DFT results

With r2SCAN, we obtain for an In atom (neighbours O at 2.14, 2.14, 2.15, 2.19, 2.23 and 2.48 Å; nearest metal Ga at 3.09 Å; 3.83 Å from the defect) at an O vacancy holding one H (charge 0; as H on metal; the missing O was bonded to 2 Ga and 1 Zn; nearest metals Zn at 1.7 Å, Ga at 1.7 Å, Ga at 2.7 Å, Ga at 3.6 Å and In at 3.8 Å) in low-density amorphous InGaZnO4 (4.75 g/cm³) (remark: a learned potential made the glass; it may ionize in a larger cell; this form is never the stable one in HSE06) a net s spin on the atom (in its PAW sphere) of 0.006 electrons, a net p spin on the atom (in its PAW sphere) of 0.002 electrons and a net d spin on the atom (in its PAW sphere) of 0.001 electrons.